Calculated properties

## the reaction CH3* → CH2* + H* on Si-terminated Mo3Si(110) precovered with 7.4 CH3 per nm², 1.35 nm² cell
r2SCAN+rVV10//rev-vdW-DF2 results
remark: not checked against measurements; the layer rearranges into a lower form than its reference; the layer has a lower arrangement that the search missed
ΔE$_{r}$ (each adsorbed species calculated separately): 0.40 eV

## amorphous In-Ga oxide (In:Ga = 1:2), O atom (neighbours Ga at 1.82 Å (which has 4 O), Ga at 1.94 Å (5 O), Ga at 1.96 Å (5 O); 2.17 Å from the defect) at an O vacancy (charge +2; the missing O was bonded to 2 In and 1 Ga; nearest metals Ga at 2.1 Å, In at 2.2 Å, In at 2.4 Å, Ga at 2.9 Å and Ga at 3.4 Å)
LAK on r2SCAN geometries results
remark: such values missed their lab check; a learned potential made the glass
¹⁷O quadrupolar coupling constant C_Q: 4.64 MHz
η$_{Q}$: 0.76

## reaction Ir(C2H4)2Cp(g) + 2 H2(g) → Ir(s) + 5/6 CpH(g) + 11/6 C2H4(g) + 7/6 CH4(g)
r2SCAN+rVV10//rev-vdW-DF2 results
remark: this method missed its lab check, putting depositions too far uphill
electronic energy change of the reaction, ΔE: -1.51 eV
ΔG$_{rxn}$ (200 °C, each gas at 1 bar): -2.17 eV
ΔG$_{rxn}$ (300 °C, each gas at 1 bar): -2.35 eV
ΔG$_{rxn}$ (400 °C, each gas at 1 bar): -2.51 eV

## cubic BAs (space group F-43m), Cu on B's site, in its lowest form at each charge
DFT-r2SCAN results
remark: the spin is unsure; not checked against measurements
E(0/-1) - E$_{VBM}$: 0.28 eV
rate of change with pressure of E$_{T}$ − E$_{V}$ for the (0/-1) level: -1 meV/GPa
pressure coefficient of the depth of the (0/-1) charge transition level below the conduction band edge: -6 meV/GPa

## 2H-WS2 (space group P63/mmc), Nb on W's site next to a vacancy of S, 2H polytype, at the measured lattice, charge -1, atom: Nb with 5 S at 2.42 to 2.44 Å and 2 W at 3.05 Å, part of the defect
DFT-r2SCAN results
Nb Bader charge q (ground state): 1.49 e

## borosilicate glass with four B to 15 Si (modelled as Si30B8O72), reaction Si-O + H2 → Si-H + H-O of one molecule with one Si-O bond, at one 1.63 Å bond picked for a low transition state and for a low product, with the attacked Si bonded to 4 O, and the leaving O to 1 B and 1 Si at an angle of 137° to the bond, at the transition state
r2SCAN+rVV10 results
remark: the glass is a bond-switching model
net atomic charge on the attacked Si (Bader): 3.21 e
partial charge (Bader) on the leaving O: -1.52 e
Bader charge on the attacking H atom of the molecule: -0.50 e
partial charge (Bader) on the transferred H: 0.44 e

## a free-standing (0001) film of 7 cation layers cut from α (corundum, R-3c) Al2O3, indexed on a 4.8 × 4.8 × 13.0 Å cell, 2×2 cell, bare, doped with 2 Mg for Al and 1 O vacancy per 78 Å² cell, dopants in the middle layers
r2SCAN on r2SCAN+rVV10 geometries results
remark: not checked against measurements
solution energy (taking up rock-salt MgO and giving off corundum): 1.592 eV per Mg
magnitude of the doping-induced change in the vacuum-level step: 0.00 eV

## Mn at the Σ19 (331)[1-10] symmetric tilt grain boundary in fcc Cu, substituting for Cu, 3.59 solute atoms per nm²
PBEsol + Landauer transport results
remark: the same calculation in r2SCAN missed its lab check on pure metals' clean boundaries; what a magnetic solute adds depends strongly on the functional; may not be converged
solute contribution to the specific grain boundary resistance: 0.13 fΩ m²
areal resistance: 0.382 fΩ m²
mean electron reflection probability: 30.7 %
Landauer–Büttiker conductance per unit area: 0.8024 ×10¹⁵ S/m²

## (101) surface of α-cristobalite SiO$_{2}$ with 4.9 NH$_{2}$ groups per nm², band of the Hf-N stretch of N bonded to two C and Hf (mixed with the rock of CH3 bonded to C; rock of CH3 bonded to N; the higher in wavenumber of 2 such; 2 modes per cell) at the reacting site after the step N-H* + Hf(NEtMe)4 → N-Hf(NEtMe)3* + HNEtMe, cell area 1.6 nm²
rev-vdW-DF2 results
remark: not checked against measurements; one of several forms of this termination; the product may have lower forms
infrared intensity I$_{⊥}$ (per cell, field perpendicular to the surface plane): 5.6 km/mol

## shorted metal-ferroelectric-metal structure of Pca2_1 HfO$_{2}$(001) with W(110) as top and bottom electrodes, 8 cation planes thick, bcc W strained to fit the film, abrupt single-domain model, polarization counted from cubic fluorite, with 1/2 O added for each outermost cation at its top interface, polarized toward the top interface
LDA on r2SCAN+rVV10 geometries results
remark: not checked against measurements
out-of-plane electric field E$_{z}$ inside the film (negative if antiparallel to P): 1.7 MV/cm

## amorphous form of ZrF$_{4}$, reaction Zr* + F* + Zn(C2H5)2(g) → Zr(C2H5)* + ZnF(C2H5)(g) at a top Zr atom (originally bonded to 6 F), 1.39 nm² surface cell
r2SCAN+rVV10 results
remark: not checked against measurements; one site of one small amorphous model
reaction energy ΔE for taking up the ligand: 1.01 eV

## regular Al-O bond in the near-interface region of Al$_{2}$O$_{3}$ on the (0001) surface of GaN, 1.1 Å into the amorphous Al2O3 from interface 2, the N face, (000-1), of GaN against Al2O3, total charge 0, reaction: among the atoms of Al-O + HF, a step that breaks Al-O and O-H and forms Al-O and O-H
DFT-HSE06 results
remark: one path at one site in one model; a more direct path may be much lower; not checked against measurements
forward activation energy: 2.39 eV
energy of the transition state relative to the final state: 2.01 eV

## vitreous La$_{2}$Si$_{2}$O$_{7}$, reaction La-O + H2 → La-H + H-O of one molecule with one La-O bond, product, typical 2.53 Å bond, attacked La [8 O], leaving O [4 La, 93°, 103° and 111° to the bond]
r2SCAN+rVV10 results
remark: a learned potential made the glass; other bonds change too
d(La–O) between the attacked and leaving atoms: 3.05 Å
La–H attack distance (target atom to the attacking atom of the molecule): 2.18 Å
internuclear distance r between the attacking and transferred H atoms of the molecule: 3.27 Å
leaving O–transferred H separation: 1.03 Å

## bilayer of α-In2Se3-type Al2Te3 (fourfold side up) on α-In2Se3-type Al2Te3 (fourfold side down) in AbBcA CaBbC stacking, stacking sequence read from the bottom up, capital letters denote anions
DFT (LDA) results
remark: not checked against measurements
energy relative to AbBcA BcAaB stacking: 20.43 meV per unit cell
interlayer spacing d (between the facing atomic planes): 3.314 Å
rigid-layer shear mode frequency: 11.4 cm⁻¹
interlayer breathing mode of rigid layers: 21.7 cm⁻¹

## 4H-SiC (space group P6$_{3}$mc, No. 186), S at the C position neighboring a C vacancy, 4H polytype, charge +2, on the C site with 4 Si at 1.89 Å and the C site with 4 Si at 1.88 to 1.90 Å, atom: Si with 2 C at 1.87 Å, 1 S at 2.39 Å and 1 Si at 2.42 Å, 1.6 Å from the defect
HSE06 ΔSCF on r2SCAN geometries results
remark: such values missed their lab check; the frozen core may make Si's shifts 10 to 20% too large
Si 2p core-level shift relative to the same site in the perfect crystal: 0.95 eV
Si 2p XPS chemical shift vs. the mean of all silicon sites in the defect-free crystal: 0.97 eV

## vacuum-separated ZrO$_{2}$ ($\bar{1}$11) slab containing 6 cation layers and constructed from the monoclinic structure (space group P21/c), unpassivated, 1 Al on Zr sites and 1 F on O sites per 44 Å² surface cell, dopants in the subsurface cation layer
one-shot HSE06 on r2SCAN+rVV10 orbitals and geometries results
remark: not checked against measurements; the k-mesh can miss a band edge
ionisation potential of the dopant-side surface: 7.64 eV
IP (far surface): 7.59 eV
E$_{EA}$ at the dopant-side face: 2.54 eV
electron affinity of the far surface: 2.49 eV
calculated E$_{gap}$ (counting any surface states): 5.10 eV

## H-saturated Si(110) (one H bonded to each top Si atom) after 3.2 HCl per nm² have been adsorbed, reaction HCl(g) → HCl(surface, split or whole), 1.25 nm² surface cell
rev-vdW-DF2//r2SCAN+rVV10 results
remark: r2SCAN+rVV10 missed its lab check on metals; a rebuilt layer, which a real surface needn't reach
mean energy of reaction for raising the coverage from 2.4 per nm² to this value: -0.61 eV

## amorphous In-Zn-O with In:Zn = 1:2, O atom (bonded to 2 In and 2 Zn; to 3 In and 2 Zn without the defect; 3.37 Å from the defect) at an O vacancy with two H 4.3 Å away (charge 0; as two H on metals; the missing O was bonded to 4 In; the metals nearest to the vacant site are In at 2.2 Å, In at 2.7 Å, In at 2.7 Å, In at 2.9 Å and Zn at 3.0 Å)
HSE06 on r2SCAN geometries results
remark: such values missed their lab check; a learned potential made the glass; includes a lasting rearrangement of the glass
¹⁷O quadrupolar coupling constant C_Q: -1.31 MHz

## bulk solid phase of SnF$_{4}$ (space group I4/mmm), etch reaction SnF4(s) + DME(g) → SnF4(DME)(g) (DME = 1,2-dimethoxyethane)
rev-vdW-DF2//r2SCAN+rVV10 results
remark: only r2SCAN+rVV10 has a lab check's verdict
energy change of the overall reaction per etched atom: 0.11 eV

## hafnon (HfSiO$_{4}$), F at the O position neighboring H at an interstitial site, charge +1, spin 1/2, about C1 symmetry, nucleus: F with 1 Si at 1.70 Å and 2 Hf at 2.28 to 2.60 Å, part of the defect, 2.01 Å from the atom with the most spin
DFT-HSE06 results
remark: this charge is never the stable one
Voronoi atomic spin population ρ: 0.057 electrons
integrated s spin density inside the atomic PAW sphere: 0.004 electrons
local p-channel spin population (PAW-sphere projection): 0.047 electrons

## amorphous Ga-Zn oxide (Ga:Zn = 1:2), O atom (neighbours Zn at 1.91 Å (which has 4 O), Zn at 1.96 Å (3 O), Zn at 2.00 Å (4 O), Zn at 2.14 Å (4 O); 2.91 Å from the defect) at an O vacancy (charge +2; the missing O was bonded to 3 Zn; nearest metals Zn at 1.8 Å, Zn at 1.9 Å, Ga at 3.0 Å, Ga at 3.1 Å and Ga at 3.2 Å)
r2SCAN with a full core hole results
remark: such values missed their lab check; a learned potential made the glass; includes a lasting rearrangement of the glass
O K-edge absorption onset shift relative to the same atom without the defect: 0.41 eV
ΔE$_{centroid}$ (O K-edge XAS, relative to the same atom without the defect): 0.24 eV

## non-crystalline SiC hydrogenated to 42 at.% H (cell formula Si$_{40}$C$_{44}$H$_{60}$), reaction Si-CH3 + HBr → Si-Br + CH4 of one molecule with one Si-CH3 bond, one Si–C bond (1.88 Å, chosen for a low saddle-point energy), Si under attack 4-fold coordinated by C, leaving C shared by 3 H and 1 Si at 106°, 108° and 120° to the bond
PBE0-D3(BJ) on r2SCAN+rVV10 geometries results
remark: the same calculation in r2SCAN+rVV10 missed its lab check on reaction energies; the glass is a bond-switching model
reaction energy E$_{rxn}$ (w.r.t. the isolated molecule and bare glass, by-product outgassed, negative if downhill): -1.31 eV

## HfO$_{2}$-on-SiO$_{2}$ dielectric stack on the (001) surface of silicon, O atom (bonded to 2 Si at 1.66 to 1.67 Å with an angle of 130°; bonded to the added Si; 0.4 Å into the amorphous HfO2 from the SiO2/HfO2 interface nearest the channel's lower face) at Si on Hf's site (charge 0; 1.9 Å into the amorphous HfO2 from the SiO2/HfO2 interface nearest the channel's lower face) in a stack
r2SCAN ΔSCF on HSE06 geometries results
remark: atoms' shifts narrowly missed their lab check; one small model of the interface; includes a wider rearrangement of the stack
O 1s core-level shift (CLS) referenced to the same atom in the defect-free cell: 1.42 eV

## the aqueous cleavage of the Si-O bond of SiF3-OSi(OH)3 (a cluster model of SiO2) by OH⁻, 2 further explicit waters, etchant at 1 mol/L, associative path
LC-ωPBE-D3(BJ)/SMD//B3LYP-D4 results
remark: this method missed its lab check
free energy of activation ΔG$_{act}$ (25 °C, max. rise from reactants or any prior minimum): 69.6 kJ/mol
log10 of the per-bond transition state theory rate in s⁻¹ at 25 °C in 1 M etchant: 0.6

## rutile GeO2 (space group P42/mnm), Be on Ge's site
DFT-HSE06 results
remark: a charge may not be stable; the host's gap may be too narrow
E(0/-1) - E$_{VBM}$: 0.80 eV
E$_{CBM}$ - E(0/-1): 2.98 eV
E(-1/-2) - E$_{VBM}$: 0.98 eV
E$_{CBM}$ - E(-1/-2): 2.80 eV

## Ti$_{2}$AlC (space group P6$_{3}$/mmc, No. 194), Pd at an interstitial site
PBEsol on r2SCAN geometries results
remark: not checked against measurements
E$_{sol}$(Pd) vs. bulk Pd: -0.18 eV

## amorphous Ga-Zn-O with Ga:Zn = 2:1, O atom (bonded to 2 Ga and 1 Zn; 3.64 Å from the defect) at an O vacancy (charge +2; the missing O was bonded to 2 Ga and 1 Zn; nearest metals Ga at 2.3 Å, Zn at 2.3 Å, Ga at 2.4 Å, Ga at 3.1 Å and Ga at 3.4 Å)
HSE06 on r2SCAN geometries results
remark: such values missed their lab check; a learned potential made the glass
¹⁷O quadrupolar coupling constant C_Q: 5.66 MHz

## β-Si$_{3}$N$_{4}$(10$\bar{1}$0) slab, initially unpassivated, carrying adsorbed hydrogen at an areal density of 9.1 atoms/nm², 1.32 nm² surface cell
r2SCAN+rVV10 results
remark: a rebuilt layer, which a real surface needn't reach
E$_{vac}$(modified) − E$_{vac}$(unmodified), each relative to the potential deep in the slab: -1.39 eV

## an O vacancy in amorphous In-Sb oxide (In:Sb = 5:1), mean over sites, Fermi level at the conduction band minimum, against ½O2
HISS results
remark: a learned potential made the glass; not checked against measurements; some of its traps are shallow in r2SCAN, and may ionise in a larger cell; at some sites another trap is over 1 eV lower
E$_{f}$ (q = 0): 3.51 eV

## thermally driven Mo ALD on Mo(321) with a dose of Mo(N(CH$_{3}$)$_{2}$)4 followed by a dose of CH$_{3}$OH, doses: 10 Pa for 2 s then 100 Pa for 10 s, with 5 s purges
a mean-field microkinetic model on RPBE//rev-vdW-DF2 (worse than guessing on published processes) results
remark: this model missed its lab check; every site acts as a step edge in the model; the model has no sink for the precursor's carbon, so any that stays limits growth; saturation is unsure, as dense layers rebuild the surface; no growth of Mo, with solid C favoured; that may be false, as this functional puts deposition too far uphill
net areal density of Mo atoms added per cycle at 200 °C: 0.00 atoms/nm²

## vapor-phase conversion of HfF$_{4}$ and SiCl(CH$_{3}$)$_{3}$ into HfClF$_{3}$ and SiF(CH$_{3}$)$_{3}$ by exchange of ligands
r2SCAN-D4//ωB97X-D3(BJ) results
remark: not checked against measurements
enthalpy of activation at 298 K (singlet pathway, from separated reactants): 30.1 kJ/mol

## Ga vacancy with added 3 H near the interface of amorphous Al$_{2}$O$_{3}$ on amorphous InGaZnO$_{4}$, 2.2 Å into the a-InGaZnO$_{4}$ from interface 1
DFT-r2SCAN results
remark: one site in one model; one charge is only metastable; the glass itself may hold the carrier; includes a wider rearrangement of the stack; the same calculation in HSE06 missed its lab check
trap energy E$_{T}$ − E$_{V}$ for the +3/+2 transition, with respect to the a-InGaZnO$_{4}$ valence band: -0.03 eV